First-principles data

SrCu2O3 (space group Cmmm), under 3 GPa pressure by LDA => atomic volume 12 Å³ per atom